Simulation summary

| compound | space group | system | functional | remark | result |
|---|---|---|---|---|---|
| HfMoSi<sub>4</sub>Ti<sub>4</sub> | No. 83 | - | mBEEF | - | density of states within about 0.4 eV of the Fermi level 0.496 states/eV per atom; energy of mixing from Hf5MoSi4 and Ti5MoSi4 in the P4/m structure 29.57 meV/atom |
| AlAuCaSr | No. 38 | V<sub>Ca</sub><sup>×</sup> defect, 24-atom cell | GGA-PBEsol | - | density of states within about 0.4 eV of the Fermi level 0.755 states/eV per atom |
| HfTi<sub>4</sub>W | No. 65 | - | GGA-PBEsol | - | density of states within about 0.4 eV of the Fermi level 1.437 states/eV per atom; energy of mixing from Ti5W and Hf5W in the Cmmm structure 6.254 meV/atom |
| Mg<sub>2</sub>Pd<sub>3</sub>Sc | No. 123 | - | GGA-PBEsol | - | density of states within about 0.4 eV of the Fermi level 0.448 states/eV per atom |
| Co2PtNiAl4 | R-3m | neutral Co vacancy, 32-atom cell | r²SCAN+rVV10 | doubtful | density of states within about 0.4 eV of the Fermi level 0.249 states/eV per atom; spin polarisation near the Fermi level 9.60 %; net spin moment of the cell 7.677 μB; largest spin moment on one atom 1.316 μB |
| 1T-PtTe<sub>2</sub> | - | Ca<sub>Pt</sub> defect, 1 in 18 | r²SCAN+SOC | - | density of states within about 0.4 eV of the Fermi level 0.338 states/eV per atom |
| ordered W<sub>0.5</sub>Mo<sub>0.5</sub>GeSi | No. 38 | - | SCAN+rVV10 | - | density of states within about 0.4 eV of the Fermi level 0.149 states/eV per atom |
| Al<sub>3</sub>Pd<sub>5</sub> | No. 55 | Ni<sub>Al</sub> defect (8-fold site), 1 in 12 | optB86b-vdW | - | density of states within about 0.4 eV of the Fermi level 0.298 states/eV per atom |
| Os<sub>2</sub>Yb | No. 194 | - | r²SCAN | doubtful | density of states within about 0.4 eV of the Fermi level 2.958 states/eV per atom |
| Cr<sub>4</sub>MoNb | No. 216 | V<sub>Cr</sub><sup>×</sup> defect, 24-atom cell | r²SCAN | - | density of states within about 0.4 eV of the Fermi level 1.067 states/eV per atom |
| Mg3Y3RhAgZn | P-6 | - | r²SCAN | - | density of states within about 0.4 eV of the Fermi level 0.682 states/eV per atom |
| MgPd<sub>8</sub>Pt<sub>2</sub> | No. 2 | Pd<sub>Pt</sub><sup>×</sup> defect, 33-atom cell | BEEF-vdW | - | density of states within about 0.4 eV of the Fermi level 1.312 states/eV per atom |
| AuGa<sub>4</sub>Ge<sub>3</sub>Sr<sub>2</sub> | No. 115 | Sr<sub>i</sub><sup>×</sup> defect, 40-atom cell | HSE | - | density of states within about 0.4 eV of the Fermi level 0.259 states/eV per atom |
| Hf2Zr3Se4Te6 | Cm | - | rev-vdW-DF2 | - | density of states within about 0.4 eV of the Fermi level 0.261 states/eV per atom |
| A15 V3Si | Pm-3n | - | HISS | - | density of states within about 0.4 eV of the Fermi level 0.842 states/eV per atom |
| CGe<sub>3</sub>Si | No. 12 | B<sub>C</sub> defect, 1 in 6 | GGA-PBEsol | - | density of states within about 0.4 eV of the Fermi level 0.127 states/eV per atom |
| CoGa2 | P21/m | Cd substituting for Ga (11-fold site), 1 in 24 | optB88-vdW | - | density of states within about 0.4 eV of the Fermi level 0.448 states/eV per atom |
| Ga<sub>3</sub>Sr<sub>2</sub> | No. 15 | - | DFT-LDA | - | density of states within about 0.4 eV of the Fermi level 0.587 states/eV per atom |
| CNbSnV | No. 164 | v<sub>C</sub><sup>×</sup> defect (next to 6 V), 32-atom cell | GGA-PBEsol | - | density of states within about 0.4 eV of the Fermi level 0.594 states/eV per atom |
| AlLaO<sub>6</sub>Ru<sub>2</sub> | No. 31 | Hf<sub>La</sub> defect, 1 in 4 | GGA-PBEsol | - | density of states within about 0.4 eV of the Fermi level 0.587 states/eV per atom |
| CdO | Fm-3m | Ge substituting for Cd, 1 in 16 | HSE | - | density of states within about 0.4 eV of the Fermi level 0.055 states/eV per atom |
| L12 Pt<sub>3</sub>Ti | - | Fe<sub>Pt</sub> defect, 1 in 24 | HSE03 | - | density of states within about 0.4 eV of the Fermi level 0.368 states/eV per atom; spin polarisation near the Fermi level -50.54 %; largest spin moment on one atom 3.088 μB |
| Sc3CuZn2CdSi2 | Amm2 | - | MS2 | - | density of states within about 0.4 eV of the Fermi level 0.322 states/eV per atom |
| Br<sub>2</sub>IZr | No. 63 | - | rVV10 | - | density of states within about 0.4 eV of the Fermi level 0.652 states/eV per atom |